Calculated properties

According to r2SCAN ΔSCF, a Ti atom (bonded to 3 N at 2.01 to 2.10 Å and 2 O at 2.02 to 2.19 Å; 2.0 Å from the defect's centre; in the electrode's outer plane) at an O vacancy (0.9 Å outside the electrode's outer plane) in a stack of monoclinic HfO2(001) between TiN(111) electrodes (remark: atoms' shifts narrowly missed their lab check; one small model of the interface) has a Ti 2p binding energy shift with respect to the same atom without the defect of -0.34 eV.

At the HSE06 ΔSCF on r2SCAN geometries level, zirconium-site yttrium next to zirconium-site titanium in monoclinic ZrO2 (P2_1/c) (charge -1, atom: Ti with 7 O at 1.82 to 2.54 Å, part of the defect) (remark: such values missed their lab check, which had only other elements) shows a Ti 2p BE shift referenced to the titanium-on-zirconium defect with charge 0 of -0.25 eV.